First-principles data

Task: estimate the DFT-r2SCAN result for ordered InTe0.4Se0.4S0.2 [R3m] (remark: without LO-TO splitting).
Answer: maximum zone-center phonon frequency (no LO-TO splitting) 161 cm⁻¹

Q: What does EAM (force field) give for CoNiCu2 [P-6m2] (remark: without LO-TO splitting)?
A: The maximum zone-center phonon frequency (no LO-TO splitting) is 289 cm⁻¹.

Q: What does DFT-PBEsol give for Mn4Fe2PtNi3 [P4mm] (remark: without LO-TO splitting)?
A: The maximum zone-center phonon frequency (no LO-TO splitting) is 296 cm⁻¹.

Q: What does DFT-PBEsol give for ScBiS3 [P21/m] (remark: without LO-TO splitting)?
A: The maximum zone-center phonon frequency (no LO-TO splitting) is 340 cm⁻¹.

Q: What does PET-MAD-S 1.6 (machine-learned potential) give for La3PdSn3Ge2 [P-62m] (remark: without LO-TO splitting)?
A: The maximum zone-center phonon frequency (no LO-TO splitting) is 150 cm⁻¹.

Task: estimate the DFT-PBEsol result for Au3Ag2In4 [P3m1] (remark: without LO-TO splitting).
Answer: maximum zone-center phonon frequency (no LO-TO splitting) 155 cm⁻¹

Task: estimate the DFT-PBEsol result for Nb2RuCo3 [P63/mmc] (remark: without LO-TO splitting).
Answer: maximum zone-center phonon frequency (no LO-TO splitting) 353 cm⁻¹

Q: What does DFT-PBEsol give for Ta3Mo2Fe [P4/mmm] (remark: without LO-TO splitting)?
A: The maximum zone-center phonon frequency (no LO-TO splitting) is 256 cm⁻¹.

Task: estimate the PET-OMat-S (machine-learned potential) result for Ga2AlPAs2 [Imm2] (remark: without LO-TO splitting).
Answer: maximum zone-center phonon frequency (no LO-TO splitting) 403 cm⁻¹

Task: estimate the DFT-PBEsol result for RbCrVCl6 [P312] (remark: without LO-TO splitting).
Answer: maximum zone-center phonon frequency (no LO-TO splitting) 305 cm⁻¹

Q: What does PET-MAD-S 1.6 (machine-learned potential) give for Y6AuSe5 [C2/m] (remark: without LO-TO splitting)?
A: The maximum zone-center phonon frequency (no LO-TO splitting) is 174 cm⁻¹.

Task: estimate the PET-OMAD-S (machine-learned potential) result for Sc5AsSe4 [Immm] (remark: without LO-TO splitting).
Answer: maximum zone-center phonon frequency (no LO-TO splitting) 259 cm⁻¹

Task: estimate the DFT-PBEsol result for Ga3Al2N2P3 [I-4m2] (remark: without LO-TO splitting).
Answer: maximum zone-center phonon frequency (no LO-TO splitting) 545 cm⁻¹

Task: estimate the PET-MAD-S 1.6+D3(BJ) (machine-learned potential) result for ordered In0.625Ga0.375Te0.5Se0.5 [Cm] (remark: without LO-TO splitting).
Answer: maximum zone-center phonon frequency (no LO-TO splitting) 257 cm⁻¹

Task: estimate the DFT-PBEsol result for RbAlPH [P63mc] (remark: without LO-TO splitting).
Answer: maximum zone-center phonon frequency (no LO-TO splitting) 1658 cm⁻¹

Q: What does DFT-PBEsol give for Mg4YAg [Pmma] (remark: without LO-TO splitting)?
A: The maximum zone-center phonon frequency (no LO-TO splitting) is 298 cm⁻¹.